crystal  symmetry  theory  remark  ΔE_mix vs. P4/mmm Ru₂CuAl₃ and P4/mmm Pt₂CuAl₃ [meV/atom]
RuPt₃Cu₂Al₆  I4mm  optB86b-vdW  doubtful: it includes the strain energy of another functional's geometry  -11.45